Simulation summary

[r²SCAN] Al5C3N (space group P63/mmc), neutral C vacancy, site 2a at 0 0 0, C-rich: ΔEf = 3.45 eV
[r²SCAN] zinc gold fluoride (ZnAu₂F₈) (space group No. 14), neutral fluorine-site vacancy (V_F), site 4e at 0.44 0.7 0.28, F-rich: ΔEf = 2.67 eV
[r²SCAN] KNaGdTaO₅ (space group No. 129), neutral tantalum-site vacancy (V_Ta), Ta-rich: ΔEf = 14.76 eV
[r²SCAN] intermetallic ScZn₂Sn (space group No. 123), neutral zinc-site vacancy (V_Zn), Zn-rich: ΔEf = 0.79 eV
[r²SCAN+U] nickel scandium aluminum oxide (NiScAlO₄) (space group No. 74), neutral oxygen-site vacancy (V_O), site 8h at 0 0.0 0.75, O-rich: ΔEf = 6.28 eV
[r²SCAN] orthorhombic calcium titanium trioxide, neutral titanium-site vacancy (V_Ti), Ti-rich: ΔEf = 14.09 eV
[r²SCAN+rVV10] příbramite (CuSbSe2) (space group Pnma), neutral Cu vacancy, Cu-rich: ΔEf = 0.23 eV
[r²SCAN] CaF₂ (calcium difluoride) (space group No. 62), neutral calcium-site vacancy (V_Ca), Ca-rich: ΔEf = 14.64 eV
[r²SCAN] titanium vanadium nitride (Ti₇VN₈) (space group No. 225), neutral nitrogen-site vacancy (v_N), site 24e at 0.25 0 0, N-rich: ΔEf = 2.96 eV
[r²SCAN] magnesium aluminum oxide (Mg₇Al₂₂O₄₀) (space group No. 8), neutral magnesium-site vacancy (V_Mg), site 2a at 0.41 0 0.21, Mg-rich: ΔEf = 8.65 eV
[r²SCAN] Ba (space group Im-3m), neutral Ba vacancy, Ba-rich: ΔEf = 1.11 eV
[r²SCAN+U] brownmillerite Ca₂MnGaO₅ (space group No. 46), neutral calcium-site vacancy (V_Ca), Ca-rich: ΔEf = 6.69 eV